[r²SCAN+rVV10] unsupported 6-cation-layer ZrO2 (100) slab cleaved from the antipolar Pbca phase, uncapped and unpassivated, modeled in a 2×1 cell, hkl referred to a 10.1 × 5.3 × 5.1 Å unit cell (remark: not checked against measurements): mean cation–O bond length for 2-coordinate O at the surface = 1.99 Å, Bader partial charge averaged over surface oxygen atoms bridging 2 cations = -1.24 e, mean cation–O bond length for 4-coordinate O at the surface = 2.25 Å, Bader partial charge averaged over surface oxygen atoms bridging 4 cations = -1.37 e
[DD-RSH-CAM] h-BN (space group P63/mmc, no. 194), molybdenum at the boron position (Mo_B) (remark: less sure for a partly filled d or f shell): E(-1/-2) - E_VBM = 6.07 eV, E_CBM - E(-1/-2) = 0.66 eV
[ωB97M-V/SMD//B3LYP-D4] the aqueous cleavage of the Ge-Ge bond of GeH(GeH3)2-GeH3 (a cluster model of germanium) by F⁻, 3 further explicit waters, etchant at 1 mol/L, direct path with no adduct (remark: this method missed its lab check): electronic energy change on forming the reactant complex from the isolated reactants = -25.0 kJ/mol, electronic energy of the first transition state relative to the separated reactants (Ge-F forms and Ge-Ge breaks) = 83.0 kJ/mol, electronic energy of the intermediate (bond cleaved, new group on the center) relative to the separated reactants = 79.3 kJ/mol, electronic energy of the second transition state relative to the separated reactants (Ge-O forms and H transfer) = 116.9 kJ/mol, electronic energy change from the isolated reactants to the product complex = 21.2 kJ/mol
[r²SCAN+rVV10//rev-vdW-DF2] the reaction SiF3CH3* → CH3* + SiF3* on Si-terminated Mo3Si(110) (remark: the same calculation in rev-vdW-DF2 missed its lab check; DFT didn't follow the whole path): Ea from the adsorbed reactant = 1.07 eV, apparent activation barrier, referenced to the gas-phase reactant = 0.69 eV
[BEEF-vdW on rev-vdW-DF2 geometries] bare α-Al2O3(0001), ordered monolayer of the carboxylic acid C11H5F17O2 (R-COOH → RCOO* + H*, R = 1H,1H,2H,2H-perfluorodecyl, H* on a surface anion) (remark: not checked against measurements; a small difference, which magnifies errors; at one density or more, a surface atom has sunk, which raises the work function, and another form may be as low): ΔE per added molecule (2.04 → 2.56 molecules/nm², ΔE < 0 favorable) = -2.2 eV
[DD-PBE0 on r²SCAN geometries] interstitial Ga in organosilicate glass (SiCOH) with a CH3/Si ratio of 2/3, in the 0 charge state, mean over the most stable site of each cell (remark: not checked against measurements; the glass is a bond-switching model): solution energy relative to a free Ga atom = -0.04 eV
[DFT (PBEsol)] Zr-substituted perovskite SrTiO3 (7 Zr on Ti sites per 8 formula units), one special quasirandom structure, stress-free geometry, space group P-1, pseudocubic a ≤ b ≤ c, mechanically clamped single domain at 0 K (remark: the same calculation in r2SCAN+rVV10 missed its lab check; omits the quantum motion that keeps real SrTiO3 non-polar): orientationally averaged static dielectric constant = 81.8, static εr (E ∥ a) = 79.4, static relative permittivity along the b axis = 94.4, static εr along c = 71.7
[r²SCAN+rVV10//rev-vdW-DF2] decomposition of adsorbed Ti(cyclo[CCHCHCHCHCH])(C6H6) to adsorbed Ti(C6H6) and adsorbed cyclo[CCHCHCHCHCH] on the N/Ti termination of TiN(100) (remark: the same calculation in rev-vdW-DF2 missed its lab check): Ea from the adsorbed reactant = 1.32 eV